rev-vdW-DF2 gives trigonal ZrSnSe<sub>4</sub> (#164) a ΔH<sub>f</sub> of -0.9 eV atom⁻¹.
MPB, on r2SCAN with the gap of HSE06 predicts that rhombohedral In<sub>2</sub>(CN<sub>2</sub>)<sub>3</sub> (#167) has a shortest wavelength with anomalous dispersion in a waveguide of 716 nm.
r2SCAN meta-GGA gives Ca2Au3In4Si2 (Cmmm) a bulk modulus B<sub>0</sub> of 74 GPa.
G₀W₀@r2SCAN gives monoclinic Ga<sub>2</sub>Te<sub>3</sub> (#9) an electron Fermi-surface complexity factor from one-shot GW of 2.1, an electron effective mass m* from single-shot GW along the axis of smallest mass of 0.18 m_0, a G₀W₀ conduction-band effective mass in the heavy-mass direction of 0.65 m_0, an assured n-type complexity factor calculated with G0W0 of 2.1 and an assured electron density-of-states effective mass (G0W0) of 0.50 m_0.
r2SCAN meta-GGA predicts that rhombohedral GdSbTe<sub>3</sub> (#160) has a net magnetic moment μ of 0.0 Bohr magnetons per atom.
DD-RSH-CAM with spin-orbit coupling predicts that trigonal Mg<sub>3</sub>Nb<sub>6</sub>O<sub>11</sub> (#164) has a calculated difference between the lowest direct and fundamental band gaps (E<sub>dir</sub> − E<sub>g</sub>) in DD-RSH-CAM of 0.50 eV.
r2SCAN meta-GGA gives tetragonal Na<sub>2</sub>ZnGeSe<sub>4</sub> (#82) a volume of 26 Å3/atom.
r2SCAN+U+rVV10 gives Ruddlesden-Popper Ca<sub>4</sub>Ti<sub>3</sub>O<sub>10</sub> a volume of 12 Å3/atom.
r2SCAN meta-GGA gives orthorhombic WRh (#51) a calculated E<sub>g</sub> of 0.0 eV. As measured, WRh (phase not stated) has a band gap of 0 eV (a metal, no gap).
r2SCAN meta-GGA predicts that trigonal Ti<sub>5</sub>Mn<sub>7</sub> (#164) has a bulk modulus B<sub>0</sub> of 63 GPa.
GGA-PBEsol predicts that Zn2BeO3 (Imm2) (temperature: 300) has a κ<sub>L</sub> in the highest-conductivity direction (BTE, PBEsol, 300 K) of 24.57 W/m-K, an average lattice thermal conductivity of the isotopically pure crystal at 300 K (BTE, PBEsol) of 24.53 W/m-K, a τ<sub>4ph</sub>⁻¹/τ<sub>tot</sub>⁻¹ of heat-carrying modes (300 K, BTE, PBEsol) of 6.6 %, a mean free path at which the normalised cumulative κ<sub>ph</sub> reaches 0.5 at 300 K in PBEsol BTE calculations of 78.1 nm, an a-axis lattice thermal conductivity at 300 K (BTE, PBEsol) of 24.57 W/m-K and a lattice thermal conductivity along the b axis at 300 K from the Boltzmann transport equation with PBEsol of 21.52 W/m-K.
r2SCAN meta-GGA predicts that the (170) facet of orthorhombic CaPdSn<sub>2</sub> (#63) has an E<sub>surf</sub> of 0.7 J/m².
r2SCAN's bands fitted to HSE06's (with spin-orbit coupling) gives orthorhombic Tl<sub>2</sub>Ag<sub>2</sub>SnTe<sub>4</sub> (#42) an E<sub>g</sub> of the adopted band structure in HSE06 with spin-orbit interaction of 0.77 eV.
r2SCAN meta-GGA predicts that the (100) facet of tetragonal TiGeO<sub>4</sub> (#109) has an ionization energy of 8.0 eV.
r2SCAN+rVV10 predicts that the (110) facet of orthorhombic RbIO<sub>2</sub>F<sub>2</sub> (#29) has an E<sub>surf</sub> of 0.3 J/m².
r2SCAN+rVV10 gives cubic LiLa<sub>3</sub>Se<sub>4</sub> (#221) a net magnetic moment μ of 0.0 Bohr magnetons per atom.
r2SCAN meta-GGA gives cubic Sc<sub>4</sub>PdZn<sub>3</sub> (#229) (spin-orbit: if heavy) a phonon-limited resistivity at 300 K along the most conductive direction (r2SCAN, with any spin-orbit correction) of 39.01 μΩ cm, a resistivity along the most resistive direction divided by that along the least resistive (r²SCAN, any spin-orbit correction included) of 1.00, a phonon-limited resistivity at 77 K from the Ziman formula (r2SCAN, including any spin-orbit correction) of 6.86 μΩ cm, a phonon-limited (1/ρ)(dρ/dT) at T = 300 K of 0.357 % per K, an electron transport relaxation time τ<sub>tr</sub> at 300 K (Drude model, r2SCAN, incl. any SOC correction) of 12.2 fs and a plasma frequency (r2SCAN, with any SOC correction) of 3.21 eV.
Boltzmann equation in the hybrid HSE06 predicts that ScAsTe (Pnma) has a coherence (tunnelling) conductivity normalised to total κ<sub>L</sub> at 300 K (HSE06 + BTE) of 3.23 %, a lattice thermal conductivity anisotropy ratio κ<sub>max</sub>/κ<sub>min</sub> at 300 K (BTE, HSE06) of 1.59, a smallest eigenvalue of κ<sub>lat</sub> (HSE06, phonon BTE, T = 300 K) of 4.07 W/m-K, a mean fractional phonon linewidth ⟨Γ/ω⟩ at T = 300 K from HSE06 of 1.0 % and an orientation-averaged phonon thermal conductivity at 300 K calculated with the HSE06 hybrid functional of 5.12 W/m-K.
r2SCAN meta-GGA predicts that Cs2GeF6 (Fm-3m) has a crystal density of 4.15 g/cm3, an energy above the lowest-energy combination of other phases of -65 meV atom⁻¹ and an E<sub>coh</sub> of 4.19 eV atom⁻¹. Experimentally, it has a density of 4.1 g/cm³ (I1_1).
Boltzmann transport with scattering in proportion to the density of states (r2SCAN's bands fitted to HSE06's, with spin-orbit coupling) gives trigonal BiCuTe<sub>2</sub> (#156) (temperature: 600, bands: hse06, doping: 19) an n-type Seebeck coefficient S (10¹⁹ cm⁻³, 600 K, DOS-proportional scattering) of -41 μV/K and a Seebeck coefficient at 600 K and a hole concentration of 10¹⁹ cm⁻³ (scattering rate proportional to the DOS) of -14 μV/K.
GGA-PBEsol predicts that the (221) surface of ScNi (Pm-3m) (no spin) has a workfunction of 3.4 eV.
HSE06, of the electrons alone, at long wavelengths predicts that orthorhombic Sr<sub>2</sub>SnO<sub>4</sub> (#64) has a birefringence magnitude of 0.018 and a refractive index n of 1.868.
r2SCAN+rVV10 predicts that orthorhombic NaNd(CO<sub>3</sub>)<sub>2</sub> (#26) has a volume of 11 Å3/atom.
r2SCAN+rVV10 predicts that nevskite (BiSe) has a bulk modulus B<sub>0</sub> of 36 GPa.
harmonic phonons (r2SCAN, with PBEsol's Born charges) predicts that rhombohedral LiGdTe<sub>2</sub> (#166) has a zero-point vibrational energy (ZPVE) from the r2SCAN meta-GGA of 20.2 meV atom⁻¹, a maximum phonon frequency (r2SCAN) of 261 cm⁻¹, a r2SCAN minimum phonon frequency ω<sub>min</sub> over cell-doubling modes (< 0 if imaginary) of 25 cm⁻¹, an ω<sub>upper</sub>/ω<sub>lower</sub> of the lowest phonon gap (r2SCAN, 1 if none) of 1 and a r2SCAN harmonic volumetric specific heat at 298 K of 1.368 MJ/(m³·K).
r2SCAN meta-GGA predicts that hexagonal VPtAl (#194) has a crystal density of 10.29 g/cm3, an energy above the lowest-energy combination of other phases of 39 meV atom⁻¹, an E<sub>coh</sub> of 5.42 eV atom⁻¹ and a total density of states (TDOS) at E<sub>F</sub> of 0.79 per eV per atom.
anisotropic Eliashberg theory in r2SCAN gives orthorhombic LiSc<sub>3</sub>S<sub>4</sub> (#65) a T<sub>c</sub> (anisotropic Eliashberg, r2SCAN, any SOC correction included) of 1.0 K.
r2SCAN meta-GGA predicts that Pt2SeS (P-4m2) has a LTC in the direction of easiest heat flow at 300 K from the phonon Boltzmann equation at the r2SCAN level of 51.55 W/m-K.
isotropic Eliashberg theory in r2SCAN gives monoclinic V<sub>5</sub>C<sub>2</sub> (#15) an isotropic Migdal–Eliashberg critical temperature of 0.0 K.
r2SCAN meta-GGA gives orthorhombic Ca<sub>3</sub>Mg<sub>4</sub>Sn<sub>4</sub> (#71) a net magnetic moment μ of 0.0 Bohr magnetons per atom.
HSE06 hybrid DFT gives monoclinic NiMnO<sub>2</sub>F<sub>2</sub> (#13) a maximum phonon frequency ω<sub>max</sub> at Γ (HSE06, no NAC) of 738 cm⁻¹, an integrated molar absorption coefficient of the strongest IR line at the HSE06 level of 1485 km/mol per formula unit, a volume-normalised total infrared band strength at the HSE06 level of 55.08 km/mol per Å³, a HSE06 intensity of the strongest IR band as a share of the total IR intensity of 44 % and a frequency ω of the mode with the highest IR intensity at the HSE06 level of 556 cm⁻¹.
r2SCAN+rVV10 gives the (20-1) facet of monoclinic Co<sub>3</sub>PtTe<sub>8</sub> (#12) (no spin) an E<sub>surf</sub> of 0.3 J/m².